Computed values

## C (No. 227), ordered substitutional alloy with Sn occupying 1/16 of the C sites, C15Sn (F-43m), uncharged cell, stretched in the [111] direction with all other strains free to relax
r2SCAN results
interatomic distance for the most elongated C–C neighbor pair under 0% tensile strain: 1.707 Å
interatomic distance for the most elongated C–C neighbor pair under 1% tensile strain: 1.741 Å
interatomic distance for the most elongated C–C neighbor pair under 2.5% tensile strain: 1.801 Å
interatomic distance for the most elongated C–C neighbor pair under 3.8% tensile strain: 1.860 Å
interatomic distance for the most elongated C–C neighbor pair under 4.4% tensile strain: 1.893 Å
interatomic distance for the most elongated C–C neighbor pair under 5% tensile strain: 1.930 Å